compound	symmetry	case	functional	remark	result
alpha-cristobalite germanium oxide	-	point defect Li_Ge, 1-in-8 replacement	r²SCAN	-	total spin magnetic moment of the cell 1 μB; maximum local spin moment 0.398 μB
Cs2NaYCl6	Fm-3m	neutral Cs vacancy, 30-atom cell	HSE	doubtful	total spin magnetic moment of the cell 1 μB
α-Y2NCl3	-	neutral point defect V_Cl (3-fold site), supercell of 24 atoms	GGA-PBEsol	-	total spin magnetic moment of the cell 1 μB; maximum local spin moment 0.073 μB
Ca2LaTaN4	No. 31	neutral point defect V_Ta, supercell of 32 atoms	vdW-DF-cx	-	total spin magnetic moment of the cell 5 μB; maximum local spin moment 0.617 μB
X2-yttrium monosilicate	-	point defect Pb_Y (6-fold site), 1-in-8 replacement	MS0	-	total spin magnetic moment of the cell 1 μB; maximum local spin moment 0.287 μB
ordered CsCl0.75Br0.25	No. 221	point defect S_Br, 1-in-4 replacement	RS-DDH	-	total spin magnetic moment of the cell 1 μB; maximum local spin moment 0.508 μB
CaSc2MoO6	No. 146	point defect H_O (4-fold site), 1-in-24 replacement	r²SCAN	-	total spin magnetic moment of the cell 9 μB
fergusonite lanthanum orthoniobate	No. 15	point defect Al_Nb, 1-in-4 replacement	optB86b-vdW	-	total spin magnetic moment of the cell 2 μB; maximum local spin moment 0.492 μB
CdIn2O4 (cadmium indium oxide)	No. 141	point defect Na_In, 1-in-8 replacement	r2SCAN+rVV10	-	total spin magnetic moment of the cell 2 μB; maximum local spin moment 0.357 μB
MnBi2S4	No. 141	point defect Cd_Bi, 1-in-8 replacement	r²SCAN	doubtful	total spin magnetic moment of the cell 0.020 μB; maximum local spin moment 4.306 μB
Na2AgPO4	No. 121	neutral point defect V_P, supercell of 32 atoms	r²SCAN	-	total spin magnetic moment of the cell 1 μB; maximum local spin moment 0.279 μB
Rb2NaCuF6	No. 225	point defect Ag_Cu, 1-in-4 replacement	r²SCAN	-	total spin magnetic moment of the cell 4 μB; maximum local spin moment 1.151 μB